junction between β-Ga$_{1.75}$In$_{0.25}$O$_3$ and β-Ga$_{0.75}$Al$_{1.25}$O$_3$, coherently strained to (−201)-oriented β-Al$_{0.25}$Ga$_{1.75}$O$_3$ by a dielectric-dependent hybrid + SOC (remark: this method failed a lab check: barrier for holes) -> hole barrier from the first layer into the second 0.455 eV
CsScHf$_3$Zr$_8$N$_{16}$ (R-3m, rhombohedral), partner: Cu(001) by r²SCAN -> work of adhesion to Cu(001) by r2SCAN 0.03 J/m², wetting ratio with Cu(001) by r2SCAN 0.01, energy of the interface with Cu(001) by r2SCAN 1.89 J/m²
I-42d CaGeN2(110) on I41/a CaMoO4(001) by r²SCAN+rVV10 -> work of separation 1.64 J/m², shortest distance across 1.85 Å, interface dipole -1.62 eV
tetragonal HfSiO$_4$(100)/cubic Si(111) interface by r²SCAN+rVV10 -> shortest distance across 1.81 Å
Sc$_5$Hf$_6$B$_{10}$C$_6$ (P-3m1, trigonal) by r²SCAN+rVV10 -> formation energy -0.96 eV/atom
hexagonal HfB$_2$(0001)/hexagonal GaN(0001)A Schottky contact, fit 3 by r²SCAN+rVV10 with HSE06 band edges (remark: this method failed a lab check: a barrier's change between two metals on one substrate) -> electron barrier 1.33 eV, hole barrier 1.87 eV
orthorhombic ScSi(001)/hexagonal AlN(10-10) interface by r²SCAN+rVV10 -> shortest distance across 1.80 Å, interface dipole 0.366 eV
Mn$_3$CoNi$_2$ (P4/mmm, tetragonal) by r²SCAN -> net magnetic moment 2.33 μB/atom
monoclinic Ag$_2$SiS$_3$(001)/tetragonal SnO$_2$(110) interface by r²SCAN+rVV10 -> work of separation 0.577 J/m², shortest distance across 2.23 Å, interface dipole -0.389 eV
cubic KMgF$_3$(110)/cubic CaF$_2$(110) heterointerface, fit 2 by r²SCAN+rVV10 with HSE06 band edges -> valence offset (film less substrate) -0.103 eV, conduction offset (film less substrate) 0.202 eV
Ta(110)/Ta$_2$O$_5$(100) by r²SCAN+rVV10 with HSE06 band edges -> electron barrier 1.09 eV; vs observed: Ta on Ta2O5: Schottky barrier for electrons 1.1 eV (film, 298 K, gas-anodized oxide, Schottky emission)
rhombohedral Sb(0001)/hexagonal AlN(11-20) interface by r²SCAN+rVV10 (remark: this method failed a lab check: work of separation) -> work of separation 0.601 J/m²
P63/mmc AuSn(10-10) on Pnma SrSnO3(010) by r²SCAN+rVV10 (remark: this method failed a lab check: work of separation) -> work of separation 1.15 J/m²
ZnGa$_2$GeP$_4$(110) slab (I-42m, tetragonal) by r²SCAN -> surface energy 0.91 J/m2
trigonal MgCl$_2$(0001)/tetragonal AgYTe$_2$(100) interface by r²SCAN+rVV10 -> work of separation 0.115 J/m², shortest distance across 3.54 Å, interface dipole -0.0170 eV
cubic Nb(110)/orthorhombic GeS(100) Schottky contact by r²SCAN+rVV10 with HSE06 band edges (remark: this method failed a lab check: a barrier's change between two metals on one substrate) -> electron barrier 0.918 eV, hole barrier 0.771 eV
cubic SrO(100)/orthorhombic BiVO$_4$(010) heterointerface by r²SCAN+rVV10 with HSE06 band edges -> valence offset (film less substrate) 2.43 eV, conduction offset (film less substrate) 3.65 eV
junction between GaN and AlN, coherently strained to (0001)-oriented Al$_{0.625}$Ga$_{0.375}$N by HSE06 + SOC -> electron barrier from the first layer into the second 1.40 eV, computed first layer's gap 3.29 eV, computed second layer's gap 5.43 eV; vs observed: the interface of GaN with AlN: conduction band offset 2.05 eV (in size, along [0001])
Be in Cu at 550 K by r²SCAN -> free energy of segregation to grain boundaries -0.410 eV, segregation energy at the deepest site -0.595 eV, volume added per dissolved atom -2.80 Å³
RuO$_2$(110)/1L-GaTe junction by r²SCAN+rVV10 -> unrelaxed work of separation 0.422 J/m², spacing 2.36 Å, work function of the contact 5.47 eV, change of vacuum level on adding the sheet -0.573 eV
TiO$_2$(112) [I4$_1$/amd]/rhombohedral CdCN$_2$(01-12) heterointerface by r²SCAN+rVV10 with HSE06 band edges -> valence offset (film less substrate) -1.89 eV, conduction offset (film less substrate) -1.89 eV
cubic Pt(110)/orthorhombic Ge$_2$ON$_2$(110) interface by r²SCAN+rVV10 -> shortest distance across 1.99 Å, interface dipole -0.180 eV
Pnma PtSi(100) on Pm-3m Ti3AlC(100) by r²SCAN+rVV10 -> work of separation 3.22 J/m², shortest distance across 1.85 Å, contact potential 0.730 eV
Au(111)/1L-WSi$_2$N$_4$ junction by r²SCAN+rVV10 -> unrelaxed work of separation 0.490 J/m², spacing 3.18 Å, work function of the contact 5.31 eV, change of vacuum level on adding the sheet -1.01 eV